Np3CdRb4O12 in Im-3m
functional: r2SCAN+U
V_zz at the Rb nucleus: 1.40 ×10²¹ V/m²
electric field gradient asymmetry η at the rubidium nucleus: 0.00
magnitude of the Rb quadrupole coupling constant: 4.52 MHz
highest ν_NQR(Rb): 2.26 MHz
V_zz at the Cd nucleus: 0.00 ×10²¹ V/m²